First-principles data

* rhombohedral Bi (space group R-3m), +1.6% biaxial strain in the (11-20) plane, other dimensions held: DFT-LDA (remark: without LO-TO splitting) highest-frequency Γ mode without LO–TO splitting 98 cm^-1 [observed: unstrained Bi (A7, R-3m): highest zone-centre phonon 2.9 THz, or 96.7 cm⁻¹ (A1g mode, pump-probe coherent phonon)]
* AgAuO2 (silver gold oxide) (space group Pmmm): OFR2 electronic density of states near the Fermi level (within about 0.2 eV) 0.261 states/eV per atom, Fermi-surface average of vF 3.128 10⁵ m/s